Relaxed structures from a DFT study of a vacancy of Y in Y2O3 (Ia-3)

They can include metastable forms and reference structures, such as a clean host or a free molecule. Learned potentials proposed many of the starting structures, and made any amorphous part.

A periodic cell (O96Y63, charge -3), relaxed in HSE06:
159
Lattice="0 -10.6089 -10.6089 -10.6089 10.6089 0 10.6089 0 -10.6089" pbc="T T T"
O 6.783 -6.689 -20.166
O 9.563 -9.116 -19.833
O 1.387 -1.026 -19.749
Y 7.607 -5.309 -18.563
Y -2.317 -0.002 -18.57
Y 5.302 -2.671 -18.19
Y 0 2.652 -18.221
O 1.278 -3.579 -17.458
O 9.233 -6.346 -17.4
O 3.988 -4.297 -17.39
O 1.383 1.057 -17.422
O 6.362 -6.813 -17.296
O -1.066 -1.472 -17.31
O -1.501 1.396 -16.977
O 6.823 -3.933 -16.949
O 3.842 -1.384 -16.942
Y 7.956 -7.612 -15.913
Y 5.3 -5.317 -15.903
Y 2.605 -3.02 -15.879
Y -2.649 -2.313 -15.893
Y -0.01 -0.004 -15.926
Y 2.649 2.302 -15.918
O 9.122 -3.928 -14.872
O 1.476 -1.316 -14.906
O -3.811 1.385 -14.868
O 3.833 -6.701 -14.848
O -1.725 -3.76 -14.635
O 4.355 -3.845 -14.523
O -4.279 -1.47 -14.527
O 6.357 -1.479 -14.529
O -1.39 -0.949 -14.454
O 1.035 1.519 -14.543
O -1.042 3.818 -14.537
O 3.95 -9.584 -14.402
O 6.701 -6.368 -14.413
O 3.911 1.051 -14.431
O 1.545 -4.026 -14.188
Y 5.303 -7.961 -13.596
Y -0.035 -2.7 -13.629
Y -2.285 -5.339 -13.309
Y 2.991 -5.284 -13.265
Y -2.998 0.003 -13.264
Y 2.276 -0.002 -13.28
Y 7.606 0.03 -13.276
Y -2.307 5.304 -13.261
Y -0.021 -7.954 -12.922
Y -5.275 -2.667 -12.911
Y 5.308 -2.655 -12.916
Y -0.005 2.655 -12.911
O 1.397 -6.37 -12.081
O -3.92 -4.276 -12.072
O 6.69 -4.258 -12.102
O -6.665 -1.051 -12.091
O 3.913 -1.037 -12.117
O -1.385 1.052 -12.088
O 1.371 4.27 -12.128
O 4.279 -6.816 -11.963
O 1.028 -1.463 -11.993
O -4.254 1.482 -11.97
O 6.341 1.508 -12
O 4.253 3.822 -12.003
O -1.063 6.805 -12.005
O -1.008 -3.828 -11.925
O 6.786 -1.361 -11.66
O 1.482 1.393 -11.66
O -1.509 3.922 -11.666
O 1.512 -9.255 -11.635
O -1.459 -6.695 -11.558
O 3.835 -3.918 -11.635
O -3.796 -1.391 -11.646
Y 2.656 -7.622 -10.611
Y 0.012 -5.315 -10.614
Y 5.304 -5.305 -10.609
Y -2.634 -3.028 -10.611
Y -7.96 -2.307 -10.612
Y 2.638 -2.302 -10.639
Y -5.291 -0.014 -10.595
Y 0 0 -10.609
Y 5.291 0.014 -10.623
Y -2.638 2.302 -10.579
Y 7.96 2.306 -10.606
Y 2.634 3.028 -10.607
Y -0.012 5.315 -10.605
Y -2.656 7.622 -10.608
O 1.459 6.695 -9.66
O 1.509 -3.922 -9.552
O -1.482 -1.394 -9.558
O -6.786 1.361 -9.558
O 3.796 1.391 -9.572
O -3.835 3.918 -9.583
O -1.512 9.255 -9.584
O 1.008 3.828 -9.293
O -4.279 6.816 -9.255
O 1.063 -6.805 -9.213
O -4.253 -3.822 -9.216
O -6.341 -1.508 -9.218
O 4.253 -1.482 -9.248
O -1.028 1.463 -9.225
O -1.371 -4.27 -9.09
O 1.385 -1.052 -9.13
O -3.913 1.037 -9.101
O 6.665 1.051 -9.128
O -6.69 4.258 -9.116
O 3.92 4.276 -9.146
O -1.397 6.37 -9.137
Y 0.005 -2.655 -8.307
Y -5.308 2.655 -8.303
Y 5.275 2.666 -8.307
Y 0.021 7.953 -8.296
Y 2.307 -5.305 -7.957
Y 2.998 -0.003 -7.954
Y -2.992 5.284 -7.954
Y -7.606 -0.03 -7.943
Y -2.276 0.002 -7.938
Y 2.285 5.339 -7.909
Y 0.034 2.7 -7.589
Y -5.303 7.961 -7.622
O -1.545 4.026 -7.03
O -3.911 -1.051 -6.787
O 1.39 0.949 -6.764
O -6.701 6.368 -6.806
O -3.95 9.584 -6.816
O 1.042 -3.818 -6.681
O -1.035 -1.519 -6.676
O -6.357 1.479 -6.689
O 4.279 1.469 -6.692
O -4.355 3.845 -6.695
O 1.725 3.76 -6.583
O 3.811 -1.386 -6.351
O -3.833 6.701 -6.37
O -1.476 1.316 -6.313
O -9.122 3.928 -6.346
Y 0 -5.305 -5.305
Y -2.649 -2.302 -5.3
Y -5.304 0 -5.305
Y 0.01 0.004 -5.292
Y 5.304 0 -5.305
Y 2.649 2.313 -5.325
Y -2.605 3.02 -5.339
Y -5.3 5.317 -5.315
Y -7.956 7.612 -5.305
O -3.842 1.384 -4.277
O -6.823 3.933 -4.27
O 1.501 -1.396 -4.241
O 1.065 1.472 -3.908
O -6.362 6.813 -3.922
O -1.383 -1.057 -3.796
O -1.278 3.579 -3.76
O -3.988 4.297 -3.828
O -9.233 6.346 -3.818
Y 0 -2.652 -2.997
Y -5.302 2.671 -3.028
Y -7.607 5.309 -2.656
Y 2.317 0.001 -2.648
O -1.387 1.026 -1.47
O -9.563 9.116 -1.386
O -6.783 6.689 -1.053
Y 0 0 0
Y -5.304 5.304 0

A periodic cell (O96Y63, charge +1, net moment 2 μB), relaxed in HSE06:
159
Lattice="0 -10.6089 -10.6089 -10.6089 10.6089 0 10.6089 0 -10.6089" pbc="T T T"
Y 5.309 -5.302 -21.204
O 6.766 -6.687 -20.164
O 9.529 -9.124 -19.815
O 1.374 -1.074 -19.69
Y 7.606 -5.306 -18.565
Y -2.285 0.007 -18.588
Y 5.299 -2.646 -18.246
Y -0.008 2.652 -18.226
O 9.215 -6.347 -17.391
O 3.926 -4.269 -17.413
O 1.382 1.053 -17.414
O 6.345 -6.806 -17.283
O 1.044 -3.82 -17.293
O -1.03 -1.486 -17.289
O 6.769 -3.927 -16.963
O 3.81 -1.382 -17.014
O -1.499 1.376 -16.929
Y 7.962 -7.615 -15.917
Y -0.006 -5.307 -15.896
Y 5.299 -5.314 -15.928
Y 2.652 -3.002 -15.924
Y -2.595 -2.339 -15.928
Y 0.015 0.002 -15.913
Y 2.65 2.31 -15.919
O -1.469 -3.931 -14.861
O 9.117 -3.916 -14.868
O 1.507 -1.383 -14.87
O -3.905 1.373 -14.85
O 3.836 -6.836 -14.82
O -4.189 -1.535 -14.567
O 4.259 -3.857 -14.545
O 6.33 -1.496 -14.547
O 1.051 1.49 -14.536
O -1.049 3.816 -14.534
O 6.688 -6.343 -14.409
O 1.397 -4.266 -14.432
O -1.365 -1.044 -14.417
O 3.927 1.045 -14.431
O -6.407 0.415 -13.765
Y 0.019 -2.656 -13.602
Y 5.393 -7.866 -13.524
Y -2.261 -5.346 -13.251
Y -2.989 -0.002 -13.265
Y 2.315 0 -13.263
Y 7.581 0 -13.252
Y -2.296 5.324 -13.263
Y 3.001 -5.318 -13.249
Y -5.186 -2.757 -12.999
Y 0.066 -8.03 -12.88
Y 5.296 -2.658 -12.917
Y 0.016 2.654 -12.925
O -6.399 -0.446 -12.781
O 1.397 -6.313 -12.095
O -3.904 -4.281 -12.111
O 6.675 -4.264 -12.104
O 3.921 -1.044 -12.09
O -1.368 1.043 -12.114
O 1.392 4.277 -12.107
O 4.29 -6.777 -11.969
O -1.046 -3.81 -11.986
O 1.049 -1.486 -11.989
O -4.195 1.525 -11.967
O 6.318 1.491 -11.975
O 4.254 3.859 -11.984
O -1.071 6.779 -12.001
O 3.807 -3.924 -11.657
O -3.899 -1.382 -11.679
O 1.503 1.388 -11.655
O -1.473 3.928 -11.663
O -1.48 -6.699 -11.634
O 6.771 -1.385 -11.648
O 1.309 -9.069 -11.383
Y 2.626 -7.601 -10.593
Y 0.001 -5.31 -10.608
Y 5.301 -5.29 -10.594
Y -2.643 -3 -10.605
Y -8.076 -2.368 -10.56
Y 2.647 -2.307 -10.605
Y 0.013 0.001 -10.618
Y 5.293 -0.004 -10.593
Y -2.609 2.335 -10.605
Y 7.965 2.295 -10.608
Y 2.653 3.003 -10.605
Y -0.01 5.304 -10.625
Y -2.654 7.617 -10.612
Y -5.233 0.101 -10.546
O 1.481 -3.912 -9.558
O -1.498 -1.375 -9.586
O -6.753 1.4 -9.565
O -3.803 3.929 -9.564
O 1.494 6.665 -9.556
O 3.795 1.382 -9.506
O -1.515 9.211 -9.541
O -6.352 -1.462 -9.362
O 1.034 -6.757 -9.196
O -4.261 -3.811 -9.239
O 4.249 -1.496 -9.209
O -1.04 1.488 -9.243
O 1.041 3.823 -9.245
O -4.247 6.796 -9.231
O -1.395 -4.245 -9.114
O 1.376 -1.043 -9.113
O 6.661 1.043 -9.092
O -3.913 1.056 -9.123
O -6.673 4.278 -9.09
O 3.923 4.266 -9.116
O -1.373 6.338 -9.131
Y -0.001 -2.644 -8.294
Y 5.297 2.642 -8.279
Y -5.305 2.683 -8.292
Y -0.027 7.961 -8.291
Y 2.289 -5.313 -7.968
Y -7.62 0.017 -7.983
Y -2.302 -0.011 -7.963
Y -2.981 5.301 -7.964
Y 2.302 5.309 -7.959
Y 2.977 -0.018 -7.93
Y -0.031 2.671 -7.652
Y -5.285 7.926 -7.633
O -3.934 -1.05 -6.822
O 1.338 1.07 -6.839
O -1.371 4.272 -6.794
O -6.66 6.324 -6.812
O -3.912 9.544 -6.805
O 1.057 -3.814 -6.684
O -1.056 -1.464 -6.682
O -6.351 1.499 -6.692
O -4.24 3.81 -6.684
O 4.239 1.449 -6.553
O -1.54 1.411 -6.391
O 1.491 3.938 -6.376
O -3.795 6.673 -6.358
O 3.841 -1.415 -6.323
O -9.127 3.933 -6.334
Y 2.522 2.362 -5.364
Y -7.881 7.514 -5.36
Y -5.216 10.508 -5.377
Y -0.005 -5.295 -5.298
Y -2.654 -2.303 -5.303
Y -5.309 0.006 -5.319
Y -0.097 0.135 -5.279
Y -2.649 3.012 -5.288
Y -5.274 5.266 -5.319
O 1.354 -1.463 -4.543
O -3.822 1.383 -4.262
O -6.799 3.931 -4.255
O 0.983 1.618 -4.056
O -6.3 6.761 -3.953
O -1.05 3.822 -3.919
O -1.392 -1.035 -3.805
O -3.923 4.26 -3.804
O -9.209 6.395 -3.816
Y -5.31 2.652 -2.994
Y -0.006 -2.627 -2.942
Y -7.604 5.32 -2.658
O -1.416 1.02 -1.499
O -9.614 8.942 -1.273
O -6.756 6.828 -1.107
Y 0.031 -0.014 -0.061

A periodic cell (O96Y63, net moment 1 μB), relaxed in HSE06:
159
Lattice="0 -10.6089 -10.6089 -10.6089 10.6089 0 10.6089 0 -10.6089" pbc="T T T"
Y 5.304 -5.299 -21.207
O 6.767 -6.685 -20.166
O 9.526 -9.124 -19.816
O 1.374 -1.071 -19.68
Y 7.605 -5.305 -18.567
Y -2.286 0.005 -18.588
Y 5.3 -2.643 -18.244
Y -0.007 2.65 -18.231
O 9.209 -6.361 -17.402
O 3.924 -4.268 -17.412
O 1.381 1.046 -17.413
O 6.345 -6.801 -17.285
O 1.041 -3.82 -17.289
O -1.03 -1.487 -17.286
O 6.767 -3.925 -16.968
O 3.805 -1.384 -17.013
O -1.499 1.372 -16.928
Y 7.963 -7.614 -15.917
Y -0.008 -5.313 -15.892
Y 5.304 -5.31 -15.928
Y 2.65 -3.004 -15.925
Y -2.6 -2.336 -15.928
Y 0.014 0.002 -15.913
Y 2.649 2.308 -15.92
O -1.468 -3.925 -14.863
O 9.122 -3.917 -14.89
O 1.506 -1.385 -14.871
O 3.848 -6.829 -14.818
O -3.9 1.377 -14.847
O -4.187 -1.532 -14.564
O 4.258 -3.855 -14.546
O 6.32 -1.495 -14.549
O 1.05 1.487 -14.535
O -1.051 3.807 -14.536
O 6.695 -6.336 -14.413
O 1.397 -4.266 -14.429
O -1.365 -1.042 -14.414
O 3.922 1.044 -14.43
O -6.389 0.43 -13.754
Y 0.017 -2.656 -13.603
Y 5.405 -7.858 -13.522
Y -2.273 -5.344 -13.257
Y -2.991 0 -13.263
Y 2.314 0 -13.263
Y 7.587 0 -13.263
Y -2.273 5.343 -13.269
Y 3.005 -5.319 -13.248
Y -5.204 -2.751 -13.003
Y 0.068 -8.03 -12.893
Y 5.301 -2.657 -12.918
Y 0.017 2.656 -12.922
O -6.388 -0.432 -12.771
O 1.399 -6.311 -12.098
O -3.914 -4.274 -12.113
O 6.678 -4.265 -12.11
O 3.922 -1.044 -12.096
O -1.365 1.041 -12.111
O 1.397 4.265 -12.096
O 4.293 -6.775 -11.97
O -1.05 -3.807 -11.99
O 1.05 -1.488 -11.991
O -4.188 1.532 -11.962
O 6.32 1.495 -11.976
O 4.258 3.855 -11.98
O -1.064 6.772 -12.002
O 3.811 -3.924 -11.659
O -3.9 -1.377 -11.678
O 6.775 -1.385 -11.653
O 1.506 1.384 -11.655
O -1.468 3.925 -11.663
O -1.487 -6.693 -11.636
O 1.307 -9.067 -11.382
Y 2.626 -7.599 -10.594
Y 0.001 -5.311 -10.611
Y 5.307 -5.287 -10.592
Y -2.646 -2.995 -10.608
Y -8.082 -2.367 -10.557
Y 2.649 -2.309 -10.606
Y 0.014 -0.003 -10.612
Y 5.299 -0.005 -10.599
Y -2.6 2.336 -10.597
Y 7.967 2.296 -10.612
Y 2.65 3.004 -10.601
Y -0.008 5.312 -10.634
Y -2.638 7.613 -10.625
Y -5.225 0.104 -10.538
O 1.483 -3.915 -9.573
O -1.499 -1.373 -9.597
O -6.752 1.401 -9.566
O -3.798 3.931 -9.562
O 3.805 1.383 -9.513
O 1.494 6.665 -9.547
O -1.516 9.211 -9.536
O -6.35 -1.457 -9.359
O 1.033 -6.758 -9.201
O -4.264 -3.808 -9.241
O 4.255 -1.5 -9.224
O -1.03 1.487 -9.239
O 1.041 3.819 -9.236
O -4.241 6.795 -9.234
O -1.4 -4.249 -9.124
O 1.381 -1.047 -9.113
O 6.663 1.043 -9.094
O -3.908 1.062 -9.117
O -6.668 4.276 -9.096
O 3.924 4.268 -9.114
O -1.37 6.338 -9.127
Y -0.007 -2.651 -8.295
Y 5.3 2.643 -8.282
Y -5.302 2.687 -8.29
Y -0.027 7.961 -8.29
Y 2.293 -5.305 -7.958
Y -7.619 0.017 -7.983
Y -2.981 5.304 -7.958
Y 2.296 5.304 -7.958
Y -2.286 -0.006 -7.937
Y 2.99 -0.018 -7.933
Y -0.027 2.648 -7.626
Y -5.301 7.921 -7.627
O -3.946 -1.043 -6.822
O 1.375 1.071 -6.846
O -1.37 4.27 -6.79
O -6.668 6.333 -6.821
O -3.908 9.546 -6.799
O 1.033 -3.852 -6.716
O -1.083 -1.485 -6.71
O -6.354 1.499 -6.692
O -4.241 3.814 -6.683
O 4.259 1.457 -6.558
O 3.856 -1.402 -6.351
O -1.516 1.397 -6.38
O 1.494 3.944 -6.37
O -3.798 6.677 -6.355
O -9.126 3.915 -6.344
Y 2.527 2.367 -5.36
Y -5.225 10.504 -5.378
Y 0.001 -5.299 -5.305
Y -2.642 -2.296 -5.304
Y -5.31 0.004 -5.317
Y -2.638 2.995 -5.292
Y -5.301 5.286 -5.324
Y -7.983 7.599 -5.323
Y 0.032 0.02 -5.24
O 1.308 -1.542 -4.534
O -3.834 1.385 -4.264
O -6.798 3.923 -4.258
O 0.981 1.677 -4.067
O -1.064 3.836 -3.914
O -6.316 6.775 -3.947
O -1.416 -1.024 -3.809
O -3.931 4.264 -3.806
O -9.21 6.31 -3.819
Y 0.068 -2.579 -3.023
Y -5.308 2.657 -2.998
Y -7.604 5.319 -2.668
O -1.416 1.024 -1.499
O -9.628 8.931 -1.24
O -6.761 6.828 -1.098
Y 0.031 -0.021 -0.068

A periodic cell (O96Y63, charge -1), relaxed in HSE06:
159
Lattice="0 -10.6089 -10.6089 -10.6089 10.6089 0 10.6089 0 -10.6089" pbc="T T T"
O 6.759 -6.68 -20.165
O 9.508 -9.116 -19.813
O 1.369 -1.056 -19.689
Y 7.605 -5.305 -18.566
Y -2.302 0.009 -18.567
Y 5.293 -2.646 -18.253
Y -0.004 2.65 -18.235
O 9.219 -6.355 -17.408
O 3.921 -4.272 -17.41
O 1.396 1.05 -17.418
O 6.35 -6.802 -17.288
O 1.039 -3.822 -17.29
O -1.017 -1.479 -17.29
O 6.759 -3.93 -16.968
O 3.802 -1.386 -17.019
O -1.471 1.378 -16.938
Y 7.968 -7.616 -15.91
Y -0.005 -5.32 -15.886
Y 5.304 -5.335 -15.915
Y 2.656 -3.012 -15.926
Y -2.593 -2.328 -15.928
Y 0.025 0.004 -15.918
Y 2.655 2.311 -15.926
O -1.457 -3.923 -14.862
O 9.107 -3.928 -14.891
O 1.523 -1.386 -14.87
O -3.802 1.372 -14.88
O 3.829 -6.827 -14.826
O -4.139 -1.552 -14.552
O 4.263 -3.86 -14.543
O 6.306 -1.496 -14.549
O 1.061 1.49 -14.537
O -1.039 3.807 -14.532
O 6.682 -6.366 -14.415
O 1.405 -4.27 -14.432
O -1.335 -1.04 -14.418
O 3.924 1.045 -14.432
O -6.279 0.473 -13.825
Y 0.026 -2.658 -13.604
Y 5.361 -7.977 -13.538
Y -2.292 -5.319 -13.253
Y 3.015 -5.337 -13.252
Y -2.969 0 -13.262
Y 2.319 0 -13.262
Y 7.573 0 -13.262
Y -2.292 5.319 -13.271
Y -5.248 -2.633 -12.985
Y 0.044 -8.023 -12.888
Y 5.297 -2.663 -12.915
Y 0.026 2.657 -12.919
O -6.278 -0.472 -12.7
O 1.395 -6.31 -12.103
O 6.673 -4.265 -12.111
O -3.927 -4.244 -12.109
O 3.924 -1.046 -12.092
O -1.335 1.04 -12.106
O 1.405 4.27 -12.092
O 4.293 -6.801 -11.978
O -1.039 -3.808 -11.991
O 1.061 -1.49 -11.987
O 6.306 1.495 -11.975
O -4.139 1.551 -11.972
O 4.263 3.86 -11.981
O -1.083 6.758 -12.006
O 3.813 -3.932 -11.657
O 6.771 -1.386 -11.651
O 1.523 1.386 -11.654
O -1.457 3.922 -11.662
O -1.502 -6.681 -11.633
O -3.802 -1.372 -11.644
O 1.269 -9.054 -11.366
Y 2.624 -7.608 -10.6
Y -5.305 -5.275 -10.609
Y 0.002 -5.31 -10.61
Y -2.641 -2.993 -10.613
Y -8.091 -2.335 -10.594
Y 2.655 -2.311 -10.598
Y 0.025 -0.005 -10.606
Y 5.295 -0.003 -10.592
Y -5.262 0.094 -10.643
Y -2.593 2.328 -10.596
Y 7.952 2.303 -10.607
Y 2.656 3.012 -10.598
Y -5.299 5.304 -10.601
Y -0.005 5.32 -10.638
Y -2.644 7.609 -10.622
O 1.489 -3.916 -9.571
O -1.471 -1.378 -9.586
O -6.756 1.403 -9.574
O -3.79 3.931 -9.563
O 1.5 6.68 -9.553
O 3.802 1.385 -9.505
O -1.535 9.213 -9.523
O -6.355 -1.46 -9.374
O 1.038 -6.754 -9.202
O -4.259 -3.807 -9.235
O 4.264 -1.497 -9.218
O -1.017 1.479 -9.234
O 1.039 3.821 -9.233
O -4.246 6.791 -9.232
O -1.389 -4.255 -9.116
O 1.396 -1.051 -9.105
O 6.655 1.047 -9.092
O -3.911 1.057 -9.144
O -6.664 4.271 -9.101
O 3.921 4.272 -9.114
O -1.369 6.34 -9.126
Y -0.004 -2.651 -8.289
Y 5.293 2.645 -8.271
Y -5.291 2.668 -8.306
Y -0.023 7.967 -8.297
Y 2.303 -5.305 -7.957
Y -7.608 0.017 -8.002
Y -2.303 -0.01 -7.957
Y -2.985 5.304 -7.957
Y 2.293 5.304 -7.957
Y 3.001 -0.018 -7.913
Y -0.022 2.641 -7.618
Y -5.291 7.94 -7.609
O -3.954 -1.048 -6.823
O 1.369 1.056 -6.835
O -1.369 4.268 -6.789
O -6.664 6.337 -6.813
O -3.911 9.551 -6.771
O 1.038 -3.855 -6.713
O -1.101 -1.493 -6.71
O -6.345 1.497 -6.697
O -4.246 3.817 -6.683
O 4.254 1.46 -6.541
O -1.535 1.395 -6.392
O 1.5 3.928 -6.362
O -3.79 6.677 -6.352
O 3.853 -1.404 -6.341
O -9.12 3.916 -6.344
Y 0.002 -5.3 -5.305
Y -2.657 -2.304 -5.308
Y -5.314 0.002 -5.323
Y 2.518 2.334 -5.321
Y -2.644 2.999 -5.293
Y -5.299 5.304 -5.314
Y -7.985 7.607 -5.315
Y -5.262 10.515 -5.272
Y 0.004 0.015 -5.243
O 1.269 -1.556 -4.549
O -3.838 1.386 -4.264
O -6.796 3.931 -4.258
O 0.911 1.686 -4.075
O -1.083 3.851 -3.909
O -6.316 6.8 -3.937
O -1.44 -1.031 -3.808
O -3.936 4.265 -3.804
O -9.214 6.309 -3.812
Y 0.044 -2.587 -3.027
Y -5.312 2.662 -3
Y -7.594 5.336 -2.663
O -1.44 1.03 -1.498
O -9.698 8.923 -1.231
O -6.779 6.827 -1.089
Y 0.004 -0.015 -0.063

A periodic cell (O96Y63, charge -2, net moment 1 μB), relaxed in HSE06:
159
Lattice="0 -10.6089 -10.6089 -10.6089 10.6089 0 10.6089 0 -10.6089" pbc="T T T"
O 6.791 -6.682 -20.178
O 9.526 -9.12 -19.82
O 1.385 -1.06 -19.688
Y 7.608 -5.308 -18.568
Y -2.302 -0.002 -18.574
Y 5.304 -2.648 -18.233
Y -0.003 2.649 -18.239
O 9.229 -6.352 -17.415
O 3.925 -4.251 -17.416
O 1.389 1.047 -17.41
O 6.349 -6.796 -17.303
O 1.042 -3.819 -17.287
O -1.026 -1.488 -17.283
O 6.788 -3.917 -16.975
O 3.808 -1.374 -16.987
O -1.473 1.382 -16.954
Y 5.287 -10.592 -15.887
Y 7.964 -7.608 -15.914
Y 0.021 -5.335 -15.891
Y 5.3 -5.309 -15.916
Y 2.652 -2.999 -15.925
Y -2.639 -2.299 -15.918
Y 0.003 0.006 -15.92
Y 2.65 2.305 -15.921
O 3.809 -6.649 -14.867
O -1.475 -3.912 -14.868
O 9.115 -3.93 -14.889
O 1.501 -1.375 -14.875
O -3.74 1.37 -14.856
O 4.062 -9.466 -14.513
O 6.693 -6.339 -14.452
O 4.265 -3.798 -14.544
O -4.234 -1.508 -14.522
O 6.326 -1.488 -14.547
O 1.049 1.491 -14.535
O -1.035 3.809 -14.536
O 1.393 -4.245 -14.425
O -1.366 -1.038 -14.419
O 3.922 1.041 -14.429
Y 5.301 -7.966 -13.613
Y 0.007 -2.654 -13.616
Y -2.282 -5.32 -13.261
Y 3.012 -5.302 -13.26
Y -2.99 0.001 -13.257
Y 2.308 -0.001 -13.265
Y 7.593 -0.001 -13.266
Y -2.296 5.314 -13.275
Y -5.255 -2.714 -12.954
Y 0.055 -8.023 -12.894
Y 5.305 -2.652 -12.916
Y 0.006 2.653 -12.917
O 1.395 -6.301 -12.106
O -3.919 -4.268 -12.099
O 6.675 -4.266 -12.112
O 3.923 -1.041 -12.104
O -1.365 1.04 -12.096
O 1.388 4.253 -12.097
O 4.275 -6.78 -11.987
O -1.044 -3.803 -11.991
O 1.051 -1.488 -11.995
O -6.624 -1.089 -12.023
O -4.226 1.497 -11.97
O 6.328 1.493 -11.989
O 4.261 3.818 -11.988
O -1.083 6.742 -12.002
O 6.788 -1.387 -11.658
O 1.497 1.38 -11.661
O -1.478 3.91 -11.66
O -1.492 -6.68 -11.637
O 3.825 -3.913 -11.649
O -3.839 -1.385 -11.643
O 1.287 -9.057 -11.373
Y 2.634 -7.604 -10.613
Y 0.006 -5.31 -10.616
Y -2.646 -3 -10.606
Y -8.049 -2.328 -10.614
Y 2.655 -2.303 -10.606
Y 0.012 -0.001 -10.603
Y 5.305 -0.002 -10.608
Y -5.248 0.07 -10.556
Y -2.619 2.316 -10.601
Y 7.97 2.296 -10.614
Y 2.65 3 -10.605
Y -5.3 5.306 -10.61
Y -0.001 5.312 -10.622
Y 5.301 5.301 -10.604
Y -2.638 7.605 -10.62
O 1.493 -3.913 -9.574
O -1.486 -1.376 -9.586
O -6.756 1.401 -9.552
O 3.809 1.376 -9.581
O -3.796 3.929 -9.561
O 1.489 6.659 -9.544
O -1.521 9.207 -9.528
O -6.332 -1.475 -9.278
O 1.042 -6.751 -9.206
O -4.261 -3.816 -9.235
O 4.268 -1.5 -9.235
O -1.021 1.489 -9.23
O 1.042 3.802 -9.231
O -4.243 6.791 -9.229
O -1.385 -4.25 -9.119
O 1.384 -1.05 -9.125
O 6.674 1.038 -9.123
O -3.903 1.067 -9.104
O -6.664 4.274 -9.101
O 3.923 4.259 -9.123
O -1.373 6.336 -9.123
Y 0 -2.647 -8.294
Y 5.299 2.639 -8.306
Y -5.297 2.679 -8.293
Y -0.008 7.957 -8.301
Y 2.304 -5.301 -7.96
Y -7.61 0.009 -7.981
Y -2.984 5.307 -7.952
Y -2.281 0.003 -7.937
Y 3.01 -0.003 -7.937
Y 2.299 5.286 -7.942
Y 0.027 2.636 -7.577
Y -5.291 7.961 -7.604
O -3.939 -1.035 -6.811
O 1.396 1.025 -6.812
O -1.366 4.267 -6.784
O -6.665 6.336 -6.811
O -3.902 9.549 -6.796
O 1.041 -3.85 -6.715
O -1.086 -1.494 -6.711
O -6.346 1.502 -6.686
O 4.278 1.462 -6.725
O -4.243 3.819 -6.679
O 3.84 -1.395 -6.356
O -1.515 1.395 -6.375
O 1.508 3.927 -6.354
O -9.115 3.915 -6.347
O -3.8 6.681 -6.342
Y 0.006 -5.299 -5.306
Y -2.64 -2.298 -5.307
Y -5.305 0.002 -5.316
Y -2.629 3.003 -5.292
Y -5.303 5.3 -5.315
Y -7.977 7.613 -5.313
Y 0.038 0.022 -5.23
Y 2.649 2.248 -5.213
O 1.287 -1.563 -4.517
O -3.827 1.387 -4.267
O -6.793 3.917 -4.265
O 0.869 1.703 -4.081
O -1.085 3.86 -3.906
O -6.328 6.776 -3.927
O -1.425 -1.039 -3.803
O -3.936 4.267 -3.804
O -9.213 6.297 -3.814
Y 0.048 -2.599 -3.019
Y -5.304 2.653 -3.004
Y -7.605 5.303 -2.659
O -1.422 1.025 -1.499
O -9.712 8.899 -1.216
O -6.784 6.701 -1.055
Y 0.023 -0.022 -0.062
